{"formula": "MoReTe4", "sg": "P-6m2", "case": "external pressure of 3 GPa", "xc": "r2SCAN+rVV10", "density of states within about 0.2 eV of the Fermi energy [states/eV per atom]": 0.337, "spin polarisation of the electronic states near the Fermi level [%]": 76.75}
{"formula": "MnCrGa2", "sg": "Fm-3m", "xc": "LDA", "density of states within about 0.2 eV of the Fermi energy [states/eV per atom]": 0.737, "mean carrier speed at the Fermi energy [10⁵ m/s]": 3.199, "spin polarisation of the electronic states near the Fermi level [%]": -53.37, "largest local magnetic moment (spin contribution) [μ_B]": 2.000}
{"formula": "Mn2FePtPd4", "sg": "Pmm2", "xc": "PBEsol", "remark": "not the ground state", "density of states within about 0.2 eV of the Fermi energy [states/eV per atom]": 0.859, "spin polarisation of the electronic states near the Fermi level [%]": -24.99, "largest local magnetic moment (spin contribution) [μ_B]": 3.739}
{"formula": "BaHfInSi2", "sg": "Cmmm", "xc": "vdW-DF-cx", "density of states within about 0.2 eV of the Fermi energy [states/eV per atom]": 0.394}
{"formula": "LaCoPtSi2", "sg": "I-4m2", "xc": "r2SCAN", "density of states within about 0.2 eV of the Fermi energy [states/eV per atom]": 0.453, "spin polarisation of the electronic states near the Fermi level [%]": 16.41, "largest local magnetic moment (spin contribution) [μ_B]": 1.246}
{"formula": "CuAlO2", "sg": "R3m", "xc": "PW91", "remark": "doubtful", "density of states within about 0.2 eV of the Fermi energy [states/eV per atom]": 0.288}
{"formula": "BaLaCo2O6", "sg": "P4/mmm", "case": "FM ordering", "xc": "PBEsol", "density of states within about 0.2 eV of the Fermi energy [states/eV per atom]": 0.796, "spin polarisation of the electronic states near the Fermi level [%]": -76.53}
{"formula": "Mo3Ag", "sg": "Pm-3m", "xc": "PBEsol", "density of states within about 0.2 eV of the Fermi energy [states/eV per atom]": 0.602, "mean carrier speed at the Fermi energy [10⁵ m/s]": 6.356, "intraband plasma frequency ω_p (isotropic average) [eV]": 6.798, "ρ × λ (directional average) [10⁻¹⁶ Ω m²]": 7.380, "arithmetic mean of the Voigt and Reuss shear moduli [GPa]": 96.98, "aggregate Young's modulus Y (VRH) [GPa]": 257.0}
{"formula": "Cu", "case": "ε_biax = -0.8% in the (001) plane", "xc": "r2SCAN", "density of states within about 0.2 eV of the Fermi energy [states/eV per atom]": 0.290, "mean carrier speed at the Fermi energy [10⁵ m/s]": 11.41}
{"formula": "LuLaTe6", "case": "sheet, +2.4% biaxial strain in its plane", "xc": "PBE", "remark": "doubtful", "density of states within about 0.2 eV of the Fermi energy [states/eV per atom]": 0.356}
{"formula": "Ag3Sb", "sg": "Pmm2", "xc": "r2SCAN", "density of states within about 0.2 eV of the Fermi energy [states/eV per atom]": 0.274, "mean carrier speed at the Fermi energy [10⁵ m/s]": 9.541}
{"formula": "Nb2MnFe", "sg": "P4/mmm", "xc": "PBEsol", "density of states within about 0.2 eV of the Fermi energy [states/eV per atom]": 0.785, "mean carrier speed at the Fermi energy [10⁵ m/s]": 3.343, "spin polarisation of the electronic states near the Fermi level [%]": 48.13, "largest local magnetic moment (spin contribution) [μ_B]": 0.997}
{"formula": "TaCrP8", "sg": "C2", "xc": "RPBE", "density of states within about 0.2 eV of the Fermi energy [states/eV per atom]": 0.255}
{"formula": "NbRh", "sg": "P4/mmm", "xc": "PBE", "density of states within about 0.2 eV of the Fermi energy [states/eV per atom]": 0.847, "mean carrier speed at the Fermi energy [10⁵ m/s]": 5.895, "intraband plasma frequency ω_p (isotropic average) [eV]": 7.459, "unscreened plasma energy in the basal plane [eV]": 7.401, "c-axis Drude plasma frequency [eV]": 7.574, "ρ × λ (directional average) [10⁻¹⁶ Ω m²]": 5.799}
{"formula": "HfSnSe2Te2", "sg": "Pm", "case": "ε_biax = +1.2% in the (100) plane", "xc": "LDA", "density of states within about 0.2 eV of the Fermi energy [states/eV per atom]": 0.280}
{"formula": "GaTaSi2", "sg": "R3m", "case": "external pressure of 8 GPa", "xc": "r2SCAN", "density of states within about 0.2 eV of the Fermi energy [states/eV per atom]": 0.496, "mean carrier speed at the Fermi energy [10⁵ m/s]": 4.173}